First-principles data

crystal & symmetry & case & functional & result & observed \\
\hline
orthorhombic thorium nickel silicide (ThNi$_{9}$Si$_{4}$) & Ima2, #46 & - & r2SCAN & calculated density 8.39 g/cc; crystal binding energy relative to isolated atoms 5.28 eV/atom; density of states at the Fermi level 0.69 per eV per atom & - \\
tetragonal Na$_{3}$PO$_{4}$ & I-42d, #122 & - & r2SCAN & calculated density 2.90 g/cc; formation energy ΔE$_{cp}$ relative to the most competing phases 29 meV/atom; crystal binding energy relative to isolated atoms 4.59 eV/atom & Na3PO4 (P-421c): cohesive energy = 4.6 eV per atom (298 K) \\
orthorhombic Co$_{3}$(BO$_{3}$)$_{2}$ & Pnnm, #58 & - & r²SCAN+U+rVV10 & calculated density 4.70 g/cc; formation energy ΔE$_{cp}$ relative to the most competing phases 12 meV/atom & - \\
monoclinic LiCl·6H$_{2}$O & C2, #5 & - & r²SCAN+D3 & calculated density 1.66 g/cc; formation energy ΔE$_{cp}$ relative to the most competing phases 26 meV/atom & - \\
KCu2TaSe4 & Ama2 & - & r2SCAN & calculated density 5.24 g/cc; formation energy ΔE$_{cp}$ relative to the most competing phases -1 meV/atom; crystal binding energy relative to isolated atoms 4.20 eV/atom & - \\
orthorhombic lead platinum telluride (PbPtTe) & Pca2$_{1}$, #29 & - & r²SCAN+rVV10 & calculated density 12.07 g/cc; formation energy ΔE$_{cp}$ relative to the most competing phases 5 meV/atom; crystal binding energy relative to isolated atoms 4.32 eV/atom; density of states at the Fermi level 0.16 per eV per atom & - \\
Sr2MnMoO6 & P21/c & - & r2SCAN & calculated density 5.53 g/cc; formation energy ΔE$_{cp}$ relative to the most competing phases -7 meV/atom; crystal binding energy relative to isolated atoms 5.63 eV/atom & Sr2MnMoO6 ((NH4)3FeF6 type, Fm-3m): density = 5.516 g/cm³ (X-ray density) \\
orthorhombic barium neodymium boride (BaNdB$_{8}$) & Cmmm, #65 & - & PBE & calculated density 5.28 g/cc; formation energy ΔE$_{cp}$ relative to the most competing phases 154 meV/atom; density of states at the Fermi level 0.18 per eV per atom & - \\
C15 CaPt$_{2}$ & - & - & r2SCAN & calculated density 12.76 g/cc; crystal binding energy relative to isolated atoms 5.51 eV/atom; density of states at the Fermi level 0.68 per eV per atom & - \\
monoclinic copper niobium oxide (CuNbO$_{3}$) & C2/m, #12 & NSP calculation & r2SCAN & calculated density 4.71 g/cc; crystal binding energy relative to isolated atoms 5.90 eV/atom & - \\
Y2MnCrO6 & P21/c & - & r²SCAN+U & calculated density 5.68 g/cc; formation energy ΔE$_{cp}$ relative to the most competing phases 9 meV/atom & - \\
NiCoO3 & R3 & - & r²SCAN+rVV10 & calculated density 6.40 g/cc; formation energy ΔE$_{cp}$ relative to the most competing phases -5 meV/atom; crystal binding energy relative to isolated atoms 4.95 eV/atom & - \\
Na4TiS4 & I-42m & - & r²SCAN+rVV10 & calculated density 1.86 g/cc; formation energy ΔE$_{cp}$ relative to the most competing phases 71 meV/atom; crystal binding energy relative to isolated atoms 3.80 eV/atom & - \\
L12 VPd$_{3}$ & - & - & r2SCAN & calculated density 10.53 g/cc; formation energy ΔE$_{cp}$ relative to the most competing phases -7 meV/atom; crystal binding energy relative to isolated atoms 4.52 eV/atom; density of states at the Fermi level 0.94 per eV per atom & - \\
rock-salt CrN & Fm-3m, #225 & - & r2SCAN & calculated density 6.17 g/cc; formation energy ΔE$_{cp}$ relative to the most competing phases -321 meV/atom; crystal binding energy relative to isolated atoms 5.00 eV/atom & density = 6.14 g/cm³ (cubic, theoretical), cohesive energy = 5.15 eV per atom (rock-salt) \\
tetragonal cesium vanadium fluoride (Cs$_{2}$VF$_{4}$) & I4/mmm, #139 & - & PBEsol & calculated density 5.01 g/cc & - \\
NbAu2Zn & Fm-3m & - & r2SCAN & calculated density 13.61 g/cc; formation energy ΔE$_{cp}$ relative to the most competing phases 141 meV/atom; crystal binding energy relative to isolated atoms 3.75 eV/atom; density of states at the Fermi level 0.54 per eV per atom & - \\
intermetallic ErRh2Cd & #225 & - & r2SCAN & calculated density 11.53 g/cc; formation energy ΔE$_{cp}$ relative to the most competing phases 27 meV/atom; density of states at the Fermi level 0.52 per eV per atom & - \\
U2Pt5In4 & P-3m1 & - & r2SCAN & calculated density 13.55 g/cc; formation energy ΔE$_{cp}$ relative to the most competing phases 60 meV/atom; crystal binding energy relative to isolated atoms 5.15 eV/atom; density of states at the Fermi level 0.65 per eV per atom & - \\
monoclinic CuF$_{2}$·2H$_{2}$O & C2/m, #12 & - & r²SCAN+rVV10 & calculated density 3.15 g/cc; formation energy ΔE$_{cp}$ relative to the most competing phases -6 meV/atom; crystal binding energy relative to isolated atoms 3.68 eV/atom & density = 2.958 g/cm³ (298 K, calculated from lattice constants) \\
nickel(III) phosphate (NiPO4) & C2/c, monoclinic & - & r2SCAN & calculated density 4.28 g/cc; crystal binding energy relative to isolated atoms 5.00 eV/atom; density of states at the Fermi level 0.085 per eV per atom & - \\
CoMn2F6 & P-1 & - & r²SCAN+U & calculated density 4.12 g/cc; formation energy ΔE$_{cp}$ relative to the most competing phases 81 meV/atom & - \\
tetragonal K$_{2}$ZnSiO$_{4}$ & I-4, #82 & - & r²SCAN+U & calculated density 3.40 g/cc & - \\
tetragonal potassium manganese phosphide (KMn$_{4}$P$_{3}$) & P4/mmm, #123 & - & r2SCAN & calculated density 3.68 g/cc; formation energy ΔE$_{cp}$ relative to the most competing phases -11 meV/atom; crystal binding energy relative to isolated atoms 3.63 eV/atom & - \\
orthorhombic YAuAl intermetallic & Pnma, #62 & - & r2SCAN & calculated density 8.35 g/cc; formation energy ΔE$_{cp}$ relative to the most competing phases -60 meV/atom; crystal binding energy relative to isolated atoms 4.60 eV/atom; density of states at the Fermi level 0.51 per eV per atom & - \\
RbIF4 & I4/mcm & - & r²SCAN+rVV10 & calculated density 3.93 g/cc; formation energy ΔE$_{cp}$ relative to the most competing phases 18 meV/atom; crystal binding energy relative to isolated atoms 3.05 eV/atom & - \\
cubic ruthenium aluminum silicide (Ru$_{2}$AlSi) & Fm-3m, #225 & - & PBE & calculated density 8.26 g/cc; crystal binding energy relative to isolated atoms 6.06 eV/atom; density of states at the Fermi level 0.47 per eV per atom & - \\
tetragonal Li$_{2}$Y$_{2}$Ag intermetallic & P4/nmm, #129 & - & PBE & calculated density 4.18 g/cc; formation energy ΔE$_{cp}$ relative to the most competing phases 28 meV/atom; crystal binding energy relative to isolated atoms 2.93 eV/atom; density of states at the Fermi level 0.92 per eV per atom & - \\
hexagonal lanthanum iridium germanide (LaIr$_{3}$Ge$_{2}$) & P6/mmm, #191 & - & r2SCAN & calculated density 13.41 g/cc; formation energy ΔE$_{cp}$ relative to the most competing phases -1 meV/atom; density of states at the Fermi level 0.23 per eV per atom & - \\
Na3Pt2AuPb3 & P-62m & no spin & r2SCAN & calculated density 10.08 g/cc; crystal binding energy relative to isolated atoms 3.22 eV/atom; density of states at the Fermi level 0.45 per eV per atom & - \\
GdScIr4 & F-43m & - & r2SCAN & calculated density 15.49 g/cc; formation energy ΔE$_{cp}$ relative to the most competing phases 36 meV/atom; crystal binding energy relative to isolated atoms 6.89 eV/atom; density of states at the Fermi level 0.50 per eV per atom & - \\
rhombohedral cobalt manganese iron oxide (CoMnFe$_{2}$O$_{6}$) & R3, #146 & - & r2SCAN & calculated density 5.51 g/cc; crystal binding energy relative to isolated atoms 5.10 eV/atom; density of states at the Fermi level 0.287 per eV per atom & - \\